Calculated properties

## reaction Ru(Me-amd)* + O* → Ru(CH3NC(CH3)NCH2)* + OH* on Ru(10-15), Me-amd: N,N'-dimethylacetamidinate
harmonic transition-state theory on optB88-vdW//rev-vdW-DF2 results
remark: the same calculation in rev-vdW-DF2 missed its lab check on barriers
log10 of the forward rate constant in s⁻¹ (200 °C, per site at unit coverages): -3.1
log10 of the forward rate constant in s⁻¹ (300 °C, per site at unit coverages): -0.3
log10 of the forward rate constant in s⁻¹ (400 °C, per site at unit coverages): 1.7
log10 of the backward rate constant in s⁻¹ (300 °C, per site at unit coverages): 0.3

## reaction MoCp(CO)2(NO)* → MoCp(CO)2* + NO* on Mo(110) precovered with 11.4 H per nm², supercell area of 1.75 nm²
harmonic transition-state theory on rev-vdW-DF2 results
remark: this method missed its lab check on clean surfaces' barriers; an adsorbed state may be short-lived; only an estimate, as no saddle converged; may be too fast, as any rise to the separated fragments isn't counted
log10 of the forward rate constant in s⁻¹ (200 °C): 6.3
log10 of the forward rate constant in s⁻¹ (300 °C): 7.5
log10 of the forward rate constant in s⁻¹ (400 °C): 8.3